Q: What does vdW-DF-cx give for Ti2Br3Cl5 [#1]?
A: The formation enthalpy is -1.78 eV atom⁻¹.

Task: estimate the DFT (PBEsol) result for a neutral oxygen vacancy (site 1 of 4) in MgZn3O4 [#156] (32 atoms per supercell, pure elements as reference).
Answer: defect formation energy 4.43 eV

Task: estimate the DFT (PBEsol) result for a neutral tantalum vacancy in Li2BaTa2O7 [#139] (supercell size: 24 atoms).
Answer: total spin magnetic moment of the cell 4.999 μB and maximum site-projected spin moment 0.923 μB

Q: What does DFT (PBE) give for AlIn2GaO6 [#146]?
A: The V/N is 11.4 Å³ per atom.

Task: estimate the HSE06@PBE result for the (0001) surface of quartz (SiO2) [#154] (9.1 Å thick layer).
Answer: ionization potential 9.73 eV
In the lab, SiO2 (amorphous) shows an ionisation energy of 9.4 eV.

Task: estimate the SevenNet-l3i5 (machine-learned potential) result for In3GaN4 [#215].
Answer: V/N 14.9 Å³ per atom

Task: estimate the DFT (PBE) result for InAlGa2O6 [Cm].
Answer: harmonic mean of the directional hole effective masses 2.843 m_e

Task: estimate the HSE06 hybrid DFT result for the (1 1 0) surface of cubic AlSb (15.2 Å thick layer).
Answer: EA 4.13 eV
Experimentally, it has an electron affinity of 3.65 eV (single crystal, (110) face, photoelectric threshold minus gap).

Q: What does SevenNet-0+D3(BJ) (machine-learned potential) give for Y3In3AlGaN8 [#8]?
A: The maximum zone-centre vibrational frequency of the computational cell is 589.0 1/cm.

Task: estimate the r²SCAN+rVV10 result for a sheet of GeSb2STe3 [R3m] (1 layer).
Answer: cleavage energy 0.32 J/m^2

Task: estimate the DFT (PBEsol) result for the (1 1 0) surface of α′-CoFe (5.9 Å thick layer).
Answer: spin polarization around the Fermi energy -52.70 % and maximum site-projected spin moment 2.833 μB

Q: What does r²SCAN+rVV10 give for the (11-20) surface of ZrNbN2 [#187] (6.1 Å thick layer)?
A: The calculated band-gap energy is 0.00 eV.

Task: estimate the DFT (PBE) result for the (1 0 0) surface of FeB-type TiSi [#62] (13.1 Å thick layer).
Answer: nearest-neighbor distance averaged over all atoms 2.468 Å, geometric slab thickness excluding atomic radii 11.42 Å and shortest interatomic distance 2.381 Å

Q: What does DFT-LDA give for a neutral oxygen vacancy (site 1 of 2) in Rb3TaO8 [#121] (24 atoms per supercell, pure elements as reference)?
A: The defect formation energy is 0.45 eV.

Task: estimate the LAK result for the (11-20) surface of CaCd2P2 [#164] (8.5 Å thick layer) (remark: doubtful: it includes the strain energy of another functional's geometry).
Answer: specific surface energy 0.81 J/m^2

Task: estimate the revPBE result for a neutral sulfur vacancy in ZnS [#136] (32-atom cell, S-rich growth conditions) (remark: doubtful: it includes the strain energy of another functional's geometry).
Answer: defect formation energy 3.13 eV

Task: estimate the BLYP result for the (10-10) surface of 4H-SiC [#186] (5.3 Å thick hydrogen-passivated film).
Answer: ionization potential 4.96 eV

Q: What does DFT (PBEsol) give for fluorine replacing oxygen in rock-salt NiO (substituted fraction x = 1/16) (remark: doubtful: the cells may be in different spin or electronic states, so their differences needn't come from the stated change)?
A: The substitutional energy is -0.05 eV.

Q: What does DFT (PBEsol) give for gallium replacing titanium in TiSi2O6 [#5] (substituted fraction x = 1/4)?
A: The substitutional energy is 6.18 eV.

Q: What does DFT (PBEsol) give for the (11-20) surface of Ti2Co2NiSi4 [#156] (3.7 Å thick layer)?
A: The E_vac − E_F is 3.84 eV.

Q: What does r2SCAN meta-GGA give for Ni substituting for Zn in MgZnO2 [R3m] (1 in 7) (remark: doubtful)?
A: The calculated widest gap in the density of states around E_F is 1.228 eV.
When Mg0.5Zn0.5O (alloy) is measured, the band gap is 4.5 eV (film, metastable solid solution).

Q: What does DFT-LDA give for a neutral Y vacancy in YScAlN3 [P3m1] (24-atom cell) (remark: doubtful)?
A: The total spin magnetic moment of the cell is 0.225 μB and the maximum site-projected spin moment is 0.026 μB.

Task: estimate the DFT (PBE) result for the (0 0 1) surface of epsilon-Bi2O3 (5.6 Å thick layer).
Answer: EA 4.89 eV

Q: What does r2SCAN meta-GGA give for the (11-20) surface of TiTaAlC [#186] (7.7 Å thick layer)?
A: The E_vac − E_F is 3.45 eV.